DFT-HSE06 predicts that a Rb antisite on the Pd site in tetragonal H5PdRb3 in #127 has a (3+/1+) transition level above the valence band of 1.41 eV, a (3+/1+) transition level below the conduction band of 2.39 eV, a (1+/1−) transition level above the valence band of 2.75 eV and a (1+/1−) transition level below the conduction band of 1.05 eV.
r2SCAN with HSE06 band edges predicts that P on Si's site in BaSi7N10 in Pc (site 2a at 0.42 0.03 0.34) has a (1+/1−) transition level above the valence band of 3.77 eV and a (1+/1−) transition level below the conduction band of 1.50 eV.
DFT-HSE06 predicts that an O vacancy in delafossite CuO2Y in #166 (remark: further charges may be stable) has a (2+/1+) double donor level above the valence band of 0.91 eV, a (2+/1+) double donor level below the conduction band of 3.01 eV, a (1+/0) donor level above the valence band of 1.22 eV and a (1+/0) donor level below the conduction band of 2.69 eV.
DFT-HSE06 predicts that the (011) surface plane of monoclinic CuNb2O6 in #14 (outermost layer O, subsurface O and O, from the bulk band edges) has an EA of 4.0 eV.
DFT-r2SCAN predicts that the (001) surface plane of tetragonal MgPd5Te in #123 (outermost layer a half-occupied layer of Te, subsurface 2 Pd) has a γ_surf of 1.0 J m⁻².
r2SCAN with HSE06 band edges gives an O vacancy in monoclinic ClErMoO4 in #12 (crystallographic site 4i, (x, y, z) = (0.46, 0, 0.2)) (remark: further charges may be stable) a N_unpaired (q = +2) of 0.00, a N_unpaired (q = +1) of 1 and a N_unpaired (q = 0) of 0.00.
r2SCAN+rVV10 gives the (210) surface plane of cubic ordered GaSb0.25As0.75 in #215 (outermost layer a half-occupied layer of Ga, subsurface Ga and 2 As, from the bulk band edges) an ionization potential of 4.8 eV.
r2SCAN with HSE06 band edges gives a Tb dopant on a Cu site in tetragonal Al3CuP2Se2 in #115 (in the growth regime where the defect forms most readily) (remark: further charges may be stable) a formation energy for E_F in the middle of the band gap of 2.75 eV.